Calculated properties

Sr2FeAl3O8 in P21 by r2SCAN+U (remark: the magnetic order is undecided) => maximum magnetic moment on an individual atom 3.77 μ_B, saturation magnetization 0.00 T, energy gain of the FM state over the most stable alternative spin configuration 0.0 meV per magnetic atom